Relaxed structures from a DFT study of Si on Zn's site next to Sn on Zn's site in ZnO (P63mc)

They can include metastable forms and reference structures, such as a clean host or a free molecule. Learned potentials proposed many of the starting structures, and made any amorphous part.

A periodic cell (O70SiSnZn68, charge +2), relaxed in HSE06:
140
Lattice="0 11.2562 -5.221 8.1234 -8.4421 -5.221 -8.1234 -8.4421 -5.221" pbc="T T T"
O -0.005 -9.367 -13.691
O -0.054 -3.75 -13.664
Zn 0.002 -7.488 -13.077
Zn 3.311 -1.847 -13.076
Zn -1.685 -4.739 -13.031
Zn 1.642 -4.698 -13.038
Zn -3.312 -1.911 -13.028
Sn 0.147 -1.797 -12.923
O 1.661 -10.55 -11.157
O -1.597 -10.332 -11.083
O -3.241 -7.53 -11.085
O 0.032 -7.545 -11.085
O 3.236 -7.525 -11.083
O -1.632 -4.735 -11.058
O 1.611 -4.69 -11.066
O -3.277 -1.88 -11.055
O 3.217 -1.853 -11.109
O -1.637 0.94 -11.065
O 1.625 0.908 -11.113
O -4.87 0.962 -11.076
O 4.878 0.956 -11.077
O 0.357 -12.923 -10.943
O -0.124 -1.943 -10.842
Si 1.773 -12.106 -10.591
Zn -0.013 -9.384 -10.46
Zn -3.242 -3.761 -10.451
Zn -4.893 -0.914 -10.465
Zn 4.86 -0.924 -10.461
Zn -6.5 1.882 -10.463
Zn 6.499 1.903 -10.461
Zn 0.037 -15.018 -10.439
Zn -1.615 -12.156 -10.435
Zn -1.619 -6.613 -10.449
Zn 1.633 -6.568 -10.436
Zn 3.233 -3.73 -10.438
Zn 1.607 -0.941 -10.392
Zn -3.255 1.907 -10.444
Zn 0.008 1.86 -10.44
Zn 3.243 1.871 -10.448
Zn -0.026 -3.856 -10.34
Zn -1.729 -0.897 -10.342
O 2.093 -11.918 -9.014
O -3.23 -9.395 -8.467
O 0.024 -9.417 -8.495
O 3.284 -9.324 -8.467
O -4.861 -6.576 -8.467
O -1.61 -6.594 -8.467
O 1.628 -6.57 -8.46
O 4.882 -6.542 -8.457
O -3.235 -3.753 -8.456
O 3.252 -3.753 -8.456
O -6.489 -3.744 -8.523
O 4.862 -0.95 -8.475
O -4.871 -0.922 -8.468
O -6.501 1.901 -8.474
O -3.258 1.905 -8.461
O -0.003 1.867 -8.462
O 3.234 1.857 -8.465
O 6.491 1.864 -8.475
O -4.896 4.734 -8.492
O -1.63 4.687 -8.456
O -1.641 -12.242 -8.439
O -0.001 -3.786 -8.384
O 6.524 -3.751 -8.429
O -1.652 -0.914 -8.386
O 1.616 -0.945 -8.436
O 1.613 4.683 -8.44
O 4.857 4.675 -8.448
Zn -4.866 -4.695 -7.988
Zn -6.499 -1.862 -7.991
Zn 1.681 -10.27 -7.858
Zn -3.237 -7.518 -7.85
Zn 6.489 -1.859 -7.863
Zn 4.862 0.923 -7.854
Zn -4.873 0.956 -7.851
Zn -4.87 -10.318 -7.843
Zn -1.622 -10.299 -7.814
Zn 4.897 -10.298 -7.836
Zn 0.016 -7.518 -7.836
Zn 3.264 -7.465 -7.814
Zn -1.631 -4.727 -7.817
Zn 1.643 -4.703 -7.804
Zn 4.877 -4.677 -7.834
Zn -3.264 -1.88 -7.826
Zn -0.019 -1.885 -7.829
Zn 3.244 -1.88 -7.824
Zn 1.611 0.932 -7.815
Zn -1.636 0.971 -7.805
Zn -0.013 3.738 -7.833
Zn 3.229 3.727 -7.838
Zn -3.259 3.775 -7.832
Zn -1.588 6.556 -7.824
Zn 1.618 6.57 -7.849
O -6.493 -7.469 -5.858
O -3.267 -7.461 -5.86
O 0.003 -7.524 -5.855
O -5.059 -4.54 -5.932
O 1.61 6.585 -5.853
O -0.003 9.406 -5.859
O 3.258 -7.501 -5.834
O 6.538 -7.439 -5.842
O -1.656 -4.704 -5.836
O 1.642 -4.706 -5.824
O 4.946 -4.683 -5.836
O -3.256 -1.88 -5.843
O -0.005 -1.886 -5.84
O 3.26 -1.893 -5.843
O 1.616 0.93 -5.83
O -1.636 0.956 -5.822
O -0.02 3.746 -5.841
O 3.256 3.737 -5.846
O -3.275 3.768 -5.848
O -1.639 6.565 -5.839
Zn 1.619 4.692 -5.309
Zn -0.022 7.528 -5.252
Zn -4.879 -6.574 -5.236
Zn -1.609 -6.58 -5.214
Zn 1.622 -6.581 -5.205
Zn 4.874 -6.565 -5.209
Zn 0.004 -3.763 -5.232
Zn 3.268 -3.765 -5.222
Zn -3.202 -3.714 -5.194
Zn 1.625 -0.957 -5.229
Zn 4.872 -0.951 -5.233
Zn -4.817 -0.913 -5.203
Zn -1.609 -0.924 -5.229
Zn -3.265 1.891 -5.221
Zn -0.001 1.874 -5.211
Zn 3.257 1.851 -5.248
Zn -1.64 4.691 -5.223
O 3.249 -3.752 -3.239
O -3.192 -3.741 -3.237
O 0.006 -3.745 -3.245
O -1.613 -0.912 -3.24
O 1.634 -0.936 -3.24
O 0.014 1.907 -3.198
Zn 0.035 3.78 -2.705
Zn 0.004 -1.871 -2.629
Zn 1.635 0.928 -2.637
Zn -1.627 0.955 -2.62

A periodic cell (O70SiSnZn68, charge +2), relaxed in DD-r2SCAN (23.1% exact exchange):
140
Lattice="0 11.1744 -5.1763 8.0644 -8.3808 -5.1763 -8.0644 -8.3808 -5.1763" pbc="T T T"
O -0.008 -9.295 -13.574
O -0.059 -3.714 -13.54
Zn 0.003 -7.43 -12.968
Zn 3.282 -1.823 -12.961
Zn -1.673 -4.705 -12.92
Zn 1.629 -4.658 -12.932
Zn -3.286 -1.898 -12.916
Sn 0.154 -1.782 -12.799
O 1.65 -10.465 -11.076
O -1.579 -10.261 -10.984
O -3.216 -7.479 -10.99
O 0.035 -7.49 -10.991
O 3.211 -7.468 -10.989
O -1.62 -4.705 -10.962
O 1.598 -4.651 -10.973
O -3.255 -1.867 -10.958
O 3.19 -1.837 -11.007
O -1.624 0.931 -10.97
O 1.613 0.897 -11.012
O -4.833 0.959 -10.98
O 4.842 0.95 -10.981
O 0.359 -12.826 -10.843
O -0.136 -1.936 -10.741
Si 1.772 -12.012 -10.508
Zn 0.001 -9.32 -10.379
Zn -1.604 -6.571 -10.361
Zn -3.216 -3.734 -10.363
Zn -4.858 -0.904 -10.378
Zn 4.824 -0.917 -10.371
Zn -6.452 1.875 -10.378
Zn -3.228 1.896 -10.355
Zn 3.217 1.855 -10.356
Zn 6.45 1.893 -10.375
Zn 0.036 -14.898 -10.349
Zn -1.592 -12.075 -10.343
Zn 1.622 -6.516 -10.349
Zn 3.208 -3.7 -10.347
Zn 1.589 -0.938 -10.296
Zn 0.009 1.843 -10.349
Zn -0.028 -3.836 -10.244
Zn -1.724 -0.887 -10.246
O 2.124 -11.804 -8.954
O -1.622 -12.163 -8.359
O 0.03 -9.356 -8.426
O -3.202 -9.333 -8.395
O 3.262 -9.249 -8.391
O -1.595 -6.551 -8.394
O -4.823 -6.535 -8.393
O 1.615 -6.522 -8.387
O 4.846 -6.491 -8.381
O -6.441 -3.717 -8.446
O -3.205 -3.726 -8.383
O 3.227 -3.726 -8.379
O -4.832 -0.911 -8.396
O 1.6 -0.941 -8.356
O 4.825 -0.945 -8.4
O 3.208 1.842 -8.388
O -6.453 1.891 -8.403
O -3.234 1.896 -8.388
O -0.004 1.852 -8.386
O 6.443 1.851 -8.403
O 1.6 4.647 -8.361
O 4.819 4.639 -8.371
O -4.863 4.708 -8.422
O -1.618 4.651 -8.381
O -0.001 -3.76 -8.304
O 6.477 -3.724 -8.35
O -1.642 -0.904 -8.305
Zn -4.826 -4.665 -7.931
Zn -6.452 -1.844 -7.934
Zn -4.833 -10.243 -7.777
Zn -1.606 -10.229 -7.751
Zn 1.675 -10.204 -7.789
Zn 4.86 -10.224 -7.772
Zn -3.21 -7.469 -7.785
Zn 0.02 -7.472 -7.772
Zn 4.842 -4.641 -7.762
Zn -3.242 -1.868 -7.755
Zn -0.024 -1.873 -7.757
Zn 3.218 -1.867 -7.754
Zn 6.442 -1.844 -7.794
Zn 4.827 0.916 -7.788
Zn -4.838 0.953 -7.786
Zn -0.016 3.709 -7.761
Zn 3.205 3.697 -7.767
Zn -3.241 3.754 -7.765
Zn -1.574 6.505 -7.753
Zn 1.608 6.521 -7.779
Zn 3.24 -7.407 -7.745
Zn -1.619 -4.698 -7.748
Zn 1.631 -4.671 -7.732
Zn 1.597 0.924 -7.743
Zn -1.627 0.968 -7.732
O -5.015 -4.512 -5.895
O 0.005 -7.474 -5.804
O -6.445 -7.407 -5.803
O -3.241 -7.406 -5.811
O 3.233 -7.448 -5.779
O 6.491 -7.381 -5.787
O -1.644 -4.674 -5.782
O 1.631 -4.674 -5.768
O 4.914 -4.649 -5.78
O -3.239 -1.87 -5.787
O -0.008 -1.875 -5.783
O 3.236 -1.881 -5.788
O -1.626 0.95 -5.765
O 1.602 0.921 -5.774
O -3.254 3.742 -5.796
O -0.023 3.716 -5.785
O 3.233 3.707 -5.789
O -1.628 6.516 -5.783
O 1.596 6.537 -5.797
O -0.003 9.341 -5.808
Zn 1.606 4.657 -5.262
Zn -4.838 -6.514 -5.199
Zn -1.594 -6.537 -5.169
Zn 1.608 -6.536 -5.156
Zn 4.836 -6.518 -5.162
Zn 0.002 -3.739 -5.186
Zn 3.246 -3.74 -5.175
Zn 1.612 -0.953 -5.182
Zn -4.792 -0.906 -5.159
Zn -1.604 -0.92 -5.184
Zn 4.842 -0.949 -5.19
Zn 3.235 1.832 -5.204
Zn -3.246 1.879 -5.175
Zn -0.003 1.859 -5.158
Zn -1.631 4.655 -5.172
Zn -0.025 7.477 -5.208
Zn -3.184 -3.695 -5.148
O -3.162 -3.716 -3.204
O 0.008 -3.72 -3.214
O 3.227 -3.725 -3.207
O -1.602 -0.904 -3.209
O 1.623 -0.93 -3.208
O 0.014 1.894 -3.161
Zn 0.035 3.753 -2.669
Zn 0.002 -1.858 -2.608
Zn -1.617 0.948 -2.596
Zn 1.623 0.92 -2.612
